formula & system & theory & remark & result \\
\hline
non-crystalline InGaZnO$_4$ carrying 6.9 OH per nm² of surface & Ga atom (in CH3Ga; bonded to C, and to 3 O of the surface) of the adsorbed product of the step O-H* + O-GaMe2* → (O)2GaMe* + CH4 (earlier: GaMe3 binds at O-H and loses Me as CH4), coverage 0.86 × 10¹⁴ cm⁻² & HSE06 ΔSCF on r²SCAN+rVV10 geometries & not checked against measurements; one small patch, and a learned potential made the glass; the surface is metastable, as it has a lower form; the product may have lower forms & Ga 2p3/2 binding energy minus that of Ga bonded to 3 C in gaseous trimethylgallium -0.99 eV \\
clean (010) surface of β-Ga$_2$O$_3$ & surface Ga atom (bonded to 3 O, and to S of the adsorbate; level with the adsorbate-free surface's top heavy atom; one of 2 alike) beside reacted EtSH (split into C2H5S (on Ga) and H (on O)), coverage 0.73 × 10¹⁴ cm⁻² & HSE06 ΔSCF on r²SCAN+rVV10 geometries & its lab check passed, but had no case like this; the surface is metastable, as it has a lower form; other products may be lower & ΔE$_B$(Ga 2p3/2) relative to the substrate line -0.19 eV \\